Calculations on the reaction IrCp(CO)* → Ir(Cp)* + CO* on Ir(211) with harmonic transition-state theory on r2SCAN+rVV10//rev-vdW-DF2 (remark: the same calculation in rev-vdW-DF2 missed its lab check on barriers; an adsorbate's ring lies on the surface, and has nearly left its metal) yield a log10 of the forward rate constant in s⁻¹ (200 °C) of 7.1, a log10 of the forward rate constant in s⁻¹ (300 °C) of 8.1 and a log10 of the forward rate constant in s⁻¹ (400 °C) of 8.9. Calculations on the reaction cyclo[CH2CHCHCHCHCH]* → C6H6* + H* on Si/Ti-terminated C54-TiSi2(131) (axes a < b < c) with harmonic transition-state theory on rev-vdW-DF2 (remark: this method missed its lab check on barriers) yield a log10 of the forward rate constant in s⁻¹ (200 °C) of 6.9, a log10 of the forward rate constant in s⁻¹ (300 °C) of 8.1, a log10 of the forward rate constant in s⁻¹ (400 °C) of 8.9 and a log10 of the backward rate constant in s⁻¹ (300 °C, per site at unit coverages) of 3.1. Calculations on the reaction HfCpCl* → Hf(Cp)* + Cl* on Si-terminated HfSi(210) (axes b < c < a) with harmonic transition-state theory on RPBE//rev-vdW-DF2 yield a log10 of the forward rate constant in s⁻¹ (200 °C) of 1.5, a log10 of the forward rate constant in s⁻¹ (300 °C) of 3.6 and a log10 of the forward rate constant in s⁻¹ (400 °C) of 5.1. Calculations on the reaction SiH3Cl* → SiH2Cl* + H* on Ni/Si-terminated NiSi(111) precovered with 8.6 CO per nm² (1.16 nm² cell) with harmonic transition-state theory on rev-vdW-DF2 (remark: this method missed its lab check on clean surfaces' barriers; the surface itself rearranges) yield a log10 of the forward rate constant in s⁻¹ (200 °C) of 1.3, a log10 of the forward rate constant in s⁻¹ (300 °C) of 3.0, a log10 of the forward rate constant in s⁻¹ (400 °C) of 4.2 and a log10 of the reaction probability per collision from the gas (300 °C, if the layer doesn't block it) of -9.2. Calculations on the reaction ZrCp2Cl2* + AlCl3* → ZrCp2Cl* + AlCl4* on Al-terminated D023-ZrAl3(110) with harmonic transition-state theory on rev-vdW-DF2 (remark: this method missed its lab check on barriers; a lower minimum lies just before the saddle; only an estimate, as no saddle converged; further bonds break past the saddle) yield a log10 of the forward rate constant in s⁻¹ (200 °C, per site at unit coverages) of 7.6, a log10 of the forward rate constant in s⁻¹ (300 °C, per site at unit coverages) of 8.4 and a log10 of the forward rate constant in s⁻¹ (400 °C, per site at unit coverages) of 9.0. Calculations on the reaction SiF2I* → SiF2* + I* on Si-terminated ZrSi2(021) (axes c < a < b) with harmonic transition-state theory on rev-vdW-DF2 (remark: this method missed its lab check on barriers) yield a log10 of the forward rate constant in s⁻¹ (200 °C) of 10.6, a log10 of the forward rate constant in s⁻¹ (300 °C) of 11.0, a log10 of the forward rate constant in s⁻¹ (400 °C) of 11.3 and a log10 of the backward rate constant in s⁻¹ (300 °C, per site at unit coverages) of 3.3. Calculations on the reaction Hf(NH2)CpCl* + H* → Hf(NH2)(Cp)* + HCl* on Hf/N-terminated HfN(100) with harmonic transition-state theory on RPBE//rev-vdW-DF2 (remark: freeing the products takes more than this barrier; probably too high; only an estimate, as no saddle converged; a reactant or product has no intact minimum) yield a log10 of the forward rate constant in s⁻¹ (200 °C, per site at unit coverages) of -16.0, a log10 of the forward rate constant in s⁻¹ (300 °C, per site at unit coverages) of -10.7 and a log10 of the forward rate constant in s⁻¹ (400 °C, per site at unit coverages) of -7.0. With harmonic transition-state theory on RPBE//rev-vdW-DF2, we obtain for the bond-breaking step that turns adsorbed CH$_2$OH into adsorbed CHOH plus hydrogen adatom on Al/Ru-terminated RuAl(110) a log10 of the forward rate constant in s⁻¹ (200 °C) of 12.8, a log10 of the forward rate constant in s⁻¹ (300 °C) of 12.8, a log10 of the forward rate constant in s⁻¹ (400 °C) of 12.9 and a log10 of the backward rate constant in s⁻¹ (300 °C, per site at unit coverages) of 7.1. Calculations on the reaction Rh(C2H4)2* → Rh(C2H4)* + C2H4* on Rh(100) with harmonic transition-state theory on RPBE//rev-vdW-DF2 yield a log10 of the forward rate constant in s⁻¹ (200 °C) of 11.4, a log10 of the forward rate constant in s⁻¹ (300 °C) of 11.8, a log10 of the forward rate constant in s⁻¹ (400 °C) of 12.0 and a log10 of the backward rate constant in s⁻¹ (300 °C, per site at unit coverages) of 9.9. Calculations on the reaction Ru(Me-amd)2(CO)2* → Ru(CH3NC(CH3)NCH2)(Me-amd)(CO)2* + H* on Ru(0001) precovered with 5.0 CH3 per nm² (1.59 nm² cell, Me-amd: N,N'-dimethylacetamidinate) with harmonic transition-state theory on rev-vdW-DF2 (remark: this method missed its lab check on clean surfaces' barriers; may be too fast, as any rise to the separated fragments isn't counted) yield a log10 of the forward rate constant in s⁻¹ (200 °C) of 8.7, a log10 of the forward rate constant in s⁻¹ (300 °C) of 9.6 and a log10 of the forward rate constant in s⁻¹ (400 °C) of 10.2. With harmonic transition-state theory on r2SCAN+rVV10//rev-vdW-DF2, we obtain for the reaction Cu(dmap)2* → Cu(CH3N(CH3)CH2C(CH3)O)(dmap)* + H* on Al-terminated θ-CuAl2(001) (dmap: 1-dimethylamino-2-propoxide) (remark: the same calculation in rev-vdW-DF2 missed its lab check on barriers; a bond is so stretched that an adsorbate may be little more than its pieces; the barrier may be too low, as DFT didn't follow the whole path; the barrier may be far too high, as the path may not begin at the reactant's lowest pose) a log10 of the forward rate constant in s⁻¹ (200 °C) of -3.2, a log10 of the forward rate constant in s⁻¹ (300 °C) of -0.1 and a log10 of the forward rate constant in s⁻¹ (400 °C) of 2.0. Calculations on the reaction Al(N(CH3)2)(dmap)* → Al(N(CH3)2)* + dmap* on Al-terminated Ni2Al3(10-11) (dmap: 1-dimethylamino-2-propoxide) with harmonic transition-state theory on optB88-vdW//rev-vdW-DF2 (remark: the same calculation in rev-vdW-DF2 missed its lab check on barriers) yield a log10 of the forward rate constant in s⁻¹ (200 °C) of -7.5, a log10 of the forward rate constant in s⁻¹ (300 °C) of -4.0, a log10 of the forward rate constant in s⁻¹ (400 °C) of -1.5 and a log10 of the backward rate constant in s⁻¹ (300 °C, per site at unit coverages) of -2.3. Calculations on the cleavage of Al(CH$_3$)Cl* into Al(CH$_3$)* and Cl* on Al/Cu-terminated η2-CuAl(001) (setting with b shortest and a longest) with harmonic transition-state theory on r2SCAN+rVV10//rev-vdW-DF2 (remark: the same calculation in rev-vdW-DF2 missed its lab check on barriers) yield a log10 of the forward rate constant in s⁻¹ (200 °C) of 5.9, a log10 of the forward rate constant in s⁻¹ (300 °C) of 7.1, a log10 of the forward rate constant in s⁻¹ (400 °C) of 8.0 and a log10 of the backward rate constant in s⁻¹ (300 °C, per site at unit coverages) of 8.5. With harmonic transition-state theory on r2SCAN+rVV10//rev-vdW-DF2, we obtain for the reaction Si2Cl6* → 2 SiCl3* on Si-terminated tetragonal MoSi2(112) precovered with 16.9 Si per nm² (periodic surface cell of 1.24 square nanometres) (remark: the same calculation in rev-vdW-DF2 missed its lab check on clean surfaces' barriers; the surface itself rearranges; the layer rearranges into a lower form than its reference; the layer has a lower arrangement that the search missed; counts from the reactant's rearranged layer; a lower path, on which other bonds change too, may exist; DFT didn't follow the whole path; may be too fast, as any rise to the separated fragments isn't counted) a log10 of the forward rate constant in s⁻¹ (200 °C) of 3.2, a log10 of the forward rate constant in s⁻¹ (300 °C) of 4.9 and a log10 of the forward rate constant in s⁻¹ (400 °C) of 6.1. Calculations on the reaction MoCp(CO)2(NO)* + O* → MoCp(CO)(NO)* + CO2* on Mo(111) with harmonic transition-state theory on r2SCAN+rVV10//rev-vdW-DF2 (remark: the same calculation in rev-vdW-DF2 missed its lab check on barriers; an adsorbate's ring lies on the surface, and has nearly left its metal; a much lower path may exist; the path's real top is probably higher; only an estimate, as no saddle converged) yield a log10 of the forward rate constant in s⁻¹ (200 °C, per site at unit coverages) of -17.4, a log10 of the forward rate constant in s⁻¹ (300 °C, per site at unit coverages) of -12.2 and a log10 of the forward rate constant in s⁻¹ (400 °C, per site at unit coverages) of -8.5. Calculations on the fragmentation of adsorbed Si$_3$H$_8$ into adsorbed SiH$_3$SiHSiH$_3$ and one hydrogen adatom on the Si-terminated (112) face of tetragonal WSi$_2$ with silicon predeposited at an areal density of 14.5 atoms/nm² (periodic surface cell of 1.24 square nanometres) with harmonic transition-state theory on optB88-vdW//rev-vdW-DF2 (remark: the same calculation in rev-vdW-DF2 missed its lab check on clean surfaces' barriers; the surface itself rearranges; the layer rearranges into a lower form than its reference; an adsorbed state may be short-lived; the search may have missed a lower arrangement of the layer) yield a log10 of the forward rate constant in s⁻¹ (200 °C) of 8.4, a log10 of the forward rate constant in s⁻¹ (300 °C) of 9.0 and a log10 of the forward rate constant in s⁻¹ (400 °C) of 9.5.